Computed values

compound; space group; system; method; remark; result; lab value
Zr2Ti3Sn5O15; Pmm2, no. 25; -; DFT (r2SCAN); -; V/N 13.7 Å^3/atom; -
Ba2SrB18; P4/mmm, no. 123; point defect Li_i; DFT (r2SCAN); -; "Li binding energy (one added atom) -0.69 eV; insertion voltage for a single Li atom -0.69 V; relaxation volume of one Li interstitial 3.1 Å³; ΔM_tot of the cell on adding one Li atom 0.00 μ_B"; -
BaGd2O4 (100); Pnma, no. 62; -; DFT (r2SCAN); -; surface energy σ 0.93 J m⁻²; -
ScGa; Cmcm; -; DFT (r2SCAN); the magnetic order is undecided; net spin moment 0.10 μ_B/atom; -
natisite-type Li2VSiO5; -; element: V; PBEsol+U+V; -; "average Hubbard interaction ⟨U⟩ by the linear-response (LR) method 6.09 eV; average intersite interaction V with the ligands from linear-response theory 1.37 eV; d-orbital contribution to the valence band maximum from PBEsol+U+V 0.00 %"; -
Zr5RuSb3; P63/mcm; -; DFT-PBEsol; -; "modulus of rigidity 43 GPa; Young's modulus 115 GPa"; -
BaPd2As2 (114); I4/mmm, no. 139; -; DFT (r2SCAN); -; work function 3.77 eV; -
Ca2HfO4; Pbam, no. 55; -; DFT (r2SCAN); -; energy to create one oxygen vacancy on a crystal facet 6.27 eV; -
ScPtP; P-6m2; (11-22) surface; DFT (r2SCAN); -; work function 4.29 eV; -
C40 TaSi2; P6222; no spin; DFT (r2SCAN); -; formation energy -0.45 eV atom⁻¹; TaSi2 (hexagonal, P6222): formation enthalpy = -119.2 kJ/mol
Ga4As3P; P-43m, no. 215; -; r²SCAN+rVV10; -; net spin moment 0.00 μ_B/atom; -
Ca3Ni3Ga8; Immm; -; DFT (r2SCAN); -; net spin moment 0.00 μ_B/atom; -
AgCuZnSnTe4; I-4, no. 82; treated as non-magnetic; DFT (r2SCAN); -; "mass per unit volume 5.92 g/cm³; cohesive energy per atom 2.84 eV atom⁻¹"; -
CaMg7Zn16As16; C2/m, no. 12; -; r²SCANh; -; "mass per unit volume 5.30 g/cm³; energy relative to competing phases 4 meV atom⁻¹"; -
MgPd5Se; P4/mmm; -; DFT (r2SCAN); -; "mass per unit volume 9.44 g/cm³; energy relative to competing phases -13 meV atom⁻¹; cohesive energy per atom 3.97 eV atom⁻¹; DOS at the Fermi level 0.35 per eV per atom"; -
Ca3Au2Bi2; Immm, no. 71; -; hybrid DFT (HSE06); -; calculated E_gap 0.00 eV; -